Computed values

Calculations on EuCd(OH)2Cl2 (P3m1) with r2SCAN yield a reflectivity (450 nm) of 7 %, a reflectivity (550 nm) of 12 %, a reflectivity (633 nm) of 11 % and a reflectivity (650 nm) of 10 %.